crystal; symmetry; case; functional; remark; result
orthorhombic SnSiGe₂; Pmm2; -; PBEsol; -; volume 25 Å³/atom
cubic yttrium platinum boride Y₂Pt₆B; Fm3̄m; -; LDA; -; density of states within about 0.2 eV of the Fermi level 0.638 states/eV per atom
tetragonal CuAl₃As₂S₂; P4̄m2; -; r2SCAN; without LO-TO splitting; top optical phonon 443 cm-1
InGa3Te3S; P3m1; -; r²SCAN+D3(BJ); -; lowest optical phonon at the zone centre (negative if imaginary) 17.35 cm⁻¹
rhombohedral MgZn₄S₄Se; R3m; +3% isotropic strain within the (0001) plane; HSE06; -; calculated smallest direct gap 2.718 eV
hexagonal Sc-Y compound Sc₂Y; P6/mmm; -; vdW-DF-cx; -; volume 26 Å³/atom
hexagonal lithium silver arsenide Li₂AgAs; P6₃/mmc; -; PET-OMat-S (machine-learned potential); -; volume 17 Å³/atom
orthorhombic scandium gallium nitride Sc₃GaN₄; Cmmm; (010) biaxial strain, ε_∥ = -1.5%, ε_⊥ = 0; PBEsol; -; calculated band gap 0.4 eV
MgZnK2F6; Fm-3m; -; r2SCAN; doubtful; hole mass (harmonic mean over directions) 4.832 m_e
hexagonal chromium diphosphide (CrP₂); P6̄m2; -; HSE06; doubtful; calculated smallest direct gap 0.588 eV
orthorhombic zirconium palladium bismuth arsenide Zr₃Pd₄Bi₃As; I222; -; r2SCAN; -; energy of formation -0.6 eV/atom
triclinic niobium molybdenum oxide Nb₂MoO₈; P1; +1.6% isotropic strain within the (001) plane; LDA; -; "energy relative to the unstrained cell 5.604 meV/atom; mean in-plane stress, positive in tension 3.997 GPa"
rhombohedral Ca-Ag-Zn compound CaAgZn₂; R3̄m; -; r2SCAN; -; energy of formation -0.2 eV/atom
W5Mo4; I4/mmm; -1% biaxial strain in the (100) plane; PET-OMAD-S (machine-learned potential); -; volume 15 Å³/atom
cubic Zr-In compound ZrIn₆; Fm3̄m; -; MS-PBEl; -; volume 25 Å³/atom
tetragonal Mg₂SnSiP₄; I4̄; -; rVV10; -; elastic Debye temperature 382.2 K
tetragonal hafnium ruthenium zinc germanide HfRu₄Zn₂Ge; P4/mmm; -; PET-OMat-S (machine-learned potential); without LO-TO splitting; top optical phonon 251 cm-1
rhombohedral mercury zinc selenide Hg₃Zn₄Se₇; R3; -; SOGGA; doubtful: it includes the strain energy of another functional's geometry; energy of formation -0.4 eV/atom
triclinic CuHg₂AlTeS₃; P1; -; HISS+SOC; -; volume 24 Å³/atom
In4GaPAs4; R3m; -; HSE12; -; calculated band gap 0.7 eV
trigonal Sr-Mg-Cu-Hg compound SrMgCu₂Hg₂; P3̄m1; -; r2SCAN; without LO-TO splitting; top optical phonon 202 cm-1
rhombohedral Na₂TiTeO₆; R3; -; RS-DDH+SOC; -; calculated band gap 5.4 eV
trigonal Sn₄TiS₄Se₆; P3m1; external pressure of 4 GPa; CAM-B3LYP; -; calculated band gap 3.1 eV
hexagonal lanthanum gold silicide LaAuSi; P6₃/mmc; -; r2SCAN; -; volume 23 Å³/atom
InAlTe2; I4/mcm; -; r2SCAN; -; volume 31 Å³/atom
rhombohedral thallium tungsten oxide Tl₆WO₁₂; R3̄; fixed Sc₆WO₁₂ cell; r2SCAN; -; calculated smallest direct gap 1.276 eV
monoclinic calcium tantalum nitride Ca₂TaN₃; C2/c; -; HSEsol; -; calculated band gap 2.2 eV
Ca3SrO4; Cmmm; -; vdW-DF-cx; -; hole mass (harmonic mean over directions) 0.828 m_e
rhombohedral Ba-Pd-Ag compound BaPdAg₂; R3̄m; -; r²SCAN+SOC; -; energy of formation -0.3 eV/atom
β-diniobium nitride; P3̄1m; -; r2SCAN; -; volume 13 Å³/atom
rhombohedral sodium silver scandium chloride Na₂AgScCl₆; R3̄; -; r2SCAN; -; "hole mass (harmonic mean over directions) 1.755 m_e; highest zone-centre vibration of the computed cell 288.0 cm⁻¹; energy of mixing from Na3ScCl6 and Ag3ScCl6 in the R-3 structure 4.586 meV/atom"
monoclinic cesium lithium iodide Cs₂Li₃I₅; C2/m; -; r2SCAN; -; calculated band gap 4.6 eV